| compound | symmetry | case | functional | result |
|---|---|---|---|---|
| Zr6RuBi2 | #157 | Sc substitutional on Zr (13-fold site), 1 in every 18 substituted | DFT (r2SCAN) | lattice constant a 7.993 Å; lattice constant c 3.708 Å; mean distance from the doped site to its 13 nearest neighbours 3.309 Å; change in volume per atom 0.314 % |
| LaTiAlGe2 | #119 | Mo substitutional on Ti, 1 in every 5 substituted | DFT (r2SCAN) | lattice constant a 4.090 Å; lattice constant c 12.07 Å; mean distance from the doped site to its 8 nearest neighbours 2.723 Å; change in volume per atom -0.653 % |
| FeNi5 | Amm2 | Pt substituting for Fe, 1 in 6 | DFT (r2SCAN) | lattice constant a 4.059 Å; lattice constant b 2.483 Å; lattice constant c 12.92 Å; mean distance from the doped site to its 12 nearest neighbours 2.530 Å; change in volume per atom 1.297 % |
| Y5AuTe4 | #87 | - | DFT (r2SCAN) | lattice constant a 9.719 Å; lattice constant c 6.144 Å; density 6.591 g/cm³; mean distance to the nearest neighbour 2.959 Å; shortest distance between two atoms 2.833 Å |
| Mg2RuGa | #194 | Co substitutional on Ru, 1 in every 8 substituted | DFT (r2SCAN) | lattice constant a 4.300 Å; lattice constant c 8.688 Å; mean distance from the doped site to its 3 nearest neighbours 2.414 Å; change in volume per atom -0.727 % |
| NaPS3 | #11 | Cl substitutional on S (site 1 of 5), 1 in every 24 substituted | hybrid DFT (HSE06) | lattice constant a 6.929 Å; lattice constant b 8.031 Å; lattice constant c 9.123 Å; mean distance from the doped site to its nearest neighbour 2.672 Å; change in volume per atom 0.397 % |
| Sn2ZrF8 | C2/m | Bi substituting for Sn, 1 in 6 | rVV10 | lattice constant a 10.56 Å; lattice constant b 7.652 Å; lattice constant c 5.010 Å; mean distance from the doped site to its 5 nearest neighbours 2.489 Å; change in volume per atom 1.870 % |
| ordered In0.8Ga0.2P0.6Sb0.4 | #119 | - | DFT (r2SCAN) | lattice constant a 4.290 Å; lattice constant c 30.45 Å |
| Ti2GaN MAX phase | - | In substitutional on Ti, dopant: In, 25% | DFT (r2SCAN) | lattice constant a 3.064 Å; lattice constant c 15.15 Å; mean distance from the doped site to its 3 nearest neighbours 3.064 Å; change in volume per atom 19.46 % |
| Ti2Cu3Al3 | #47 | - | DFT (r2SCAN) | lattice constant a 3.840 Å; lattice constant b 3.914 Å; lattice constant c 7.509 Å |
| Y4Ag | #139 | - | DFT (r2SCAN) | lattice constant a 3.573 Å; lattice constant c 23.34 Å; density 5.164 g/cm³; mean distance to the nearest neighbour 3.308 Å; shortest distance between two atoms 3.131 Å |
| ZrMoO5 | #15 | Cl substitutional on O (site 2 of 3), 1 in every 20 substituted | DFT (r2SCAN) | lattice constant a 8.235 Å; lattice constant b 8.489 Å; lattice constant c 7.765 Å; mean distance from the doped site to its nearest neighbour 2.296 Å; change in volume per atom 3.254 % |